DFT results

Crystal & Space group & Case & Functional & Result \\
\hline
Ca$_2$Zn$_7$Ga & P-4m2 & - & PET-OMat-S (machine-learned potential) & bulk modulus 53 GPa \\
BiSeI & Pnma & (010) surface, 6.3 Å film & DFT-r2SCAN & surface energy 0.4 J/m² \\
SnGeTe3 & - & In substituting for Ge in a sheet, 1 in 6 & DFT-HSE06 & work function 5.0 eV \\
CaCu$_2$SiSe$_4$ & I222 & - & DFT-r2SCAN & calculated band gap 0.4 eV \\